First-principles data

| Crystal | Space group | Case | Theory | Result |
|---|---|---|---|---|
| GaCuPdIr (110) | F-43m, no. 216 | 4.2 Å thick layer | DFT (r2SCAN) | average nearest-neighbor distance ⟨d_NN⟩ 2.538 Å; slab thickness d between the centres of the outermost atoms 2.328 Å; shortest interatomic contact 2.510 Å |
| Zn4PdPt (110) | C2/m, no. 12 | 13.4 Å thick layer | DFT (r2SCAN) | average nearest-neighbor distance ⟨d_NN⟩ 2.618 Å; slab thickness d between the centres of the outermost atoms 12.12 Å; shortest interatomic contact 2.568 Å |
| SnAu3Mg2Sr3 (010) | Amm2, no. 38 | 6.7 Å thick layer | DFT (r2SCAN) | average nearest-neighbor distance ⟨d_NN⟩ 2.951 Å; slab thickness d between the centres of the outermost atoms 5.257 Å; shortest interatomic contact 2.802 Å |
| AlAu4Pd (010) | Amm2, no. 38 | 6.0 Å thick layer | DFT (PBEsol) | average nearest-neighbor distance ⟨d_NN⟩ 2.673 Å; slab thickness d between the centres of the outermost atoms 4.275 Å; shortest interatomic contact 2.591 Å |
| Be2Zr | P6/mmm | (10-11) surface, 9.2 Å film | DFT (r2SCAN) | average nearest-neighbor distance ⟨d_NN⟩ 2.328 Å; slab thickness d between the centres of the outermost atoms 7.101 Å; shortest interatomic contact 2.164 Å |
| Ti2Hf3C5 (010) | Immm, no. 71 | 9.0 Å thick layer | DFT (r2SCAN) | average nearest-neighbor distance ⟨d_NN⟩ 2.203 Å; slab thickness d between the centres of the outermost atoms 6.937 Å; shortest interatomic contact 2.109 Å |
| TaNO (110) | I41md, no. 109 | 9.7 Å thick layer | hybrid DFT (HSE06) | average nearest-neighbor distance ⟨d_NN⟩ 1.902 Å; slab thickness d between the centres of the outermost atoms 8.665 Å; shortest interatomic contact 1.846 Å |
| Na3Sr3Sb2Bi (10-10) | P-62m, no. 189 | 14.2 Å thick layer | hybrid DFT (HSE06) | average nearest-neighbor distance ⟨d_NN⟩ 3.199 Å; slab thickness d between the centres of the outermost atoms 12.86 Å; shortest interatomic contact 3.047 Å |
| Ni2Nb (001) | I4/mmm, no. 139 | 11.7 Å thick layer | DFT (r2SCAN) | average nearest-neighbor distance ⟨d_NN⟩ 2.558 Å; slab thickness d between the centres of the outermost atoms 10.27 Å; shortest interatomic contact 2.549 Å |
| Zn3Cu2Au4 | - | (001)-oriented slab, roughly 12 angstroms thick, using the ordered phase's crystallographic axes, outermost gold atoms replaced by cadmium | DFT (PBEsol) | average nearest-neighbor distance ⟨d_NN⟩ 2.608 Å; thickness d from the bottommost to the topmost atom 10.16 Å; separation between a replacement atom and the closest atom in the rest of the thin film 2.705 Å |
| Rb2PdF3Br | Amm2 | (110) surface, 3.6 Å film | DFT (r2SCAN) | average nearest-neighbor distance ⟨d_NN⟩ 2.241 Å; slab thickness d between the centres of the outermost atoms 3.268 Å; shortest interatomic contact 1.965 Å |
| CrMg2SrN4 (110) | Pmn21, no. 31 | 8.8 Å thick layer | hybrid DFT (HSE06) | average nearest-neighbor distance ⟨d_NN⟩ 1.887 Å; slab thickness d between the centres of the outermost atoms 8.242 Å; shortest interatomic contact 1.673 Å |
| NiPdPt2Fe2 (010) | Cm, no. 8 | 3.8 Å thick layer | DFT (PBEsol) | average nearest-neighbor distance ⟨d_NN⟩ 2.478 Å; slab thickness d between the centres of the outermost atoms 2.152 Å; shortest interatomic contact 2.414 Å |
| Ba2SeTe (001) | Pmmn, no. 59 | 9.6 Å thick layer | hybrid DFT (HSE06) | average nearest-neighbor distance ⟨d_NN⟩ 3.293 Å; slab thickness d between the centres of the outermost atoms 7.224 Å; shortest interatomic contact 3.190 Å |
| Ga2V2O7 | C2/m | (010) surface, 4.3 Å film | DFT (r2SCAN) | average nearest-neighbor distance ⟨d_NN⟩ 1.824 Å; slab thickness d between the centres of the outermost atoms 3.046 Å; shortest interatomic contact 1.772 Å |
| Bi2CsF7 (100) | Cmmm, no. 65 | 7.3 Å thick layer | hybrid DFT (HSE06) | average nearest-neighbor distance ⟨d_NN⟩ 2.311 Å; slab thickness d between the centres of the outermost atoms 6.554 Å; shortest interatomic contact 2.120 Å |